Simulation summary

Formula, Symmetry, Method, Y 4d orbital occupancy per atom, Occupied Y 4d band center relative to the Fermi level [eV], Ga 4s orbital occupancy per atom, Occupied Ga 4s band center relative to the Fermi level [eV], Ga 4p orbital occupancy per atom, Occupied Ga 4p band center relative to the Fermi level [eV]
Ga2Y4Ge5, "P2/m, monoclinic", r2SCAN, 2.1, -2.45, 1.0, -7.49, 2.3, -3.41